Computed values

Mn4AlIn3 (I4/mmm) was studied in PBEsol, where its V/N equals 15.4 Å^3/atom. AcAgOSe (P4/nmm) (+1.5% biaxial strain in the (110) plane, other dimensions held) was studied in r2SCAN+D3(BJ), where its strain-induced change in total energy equals 4.603 meV per atom and its average in-plane stress (tensile positive) equals 2.254 GPa.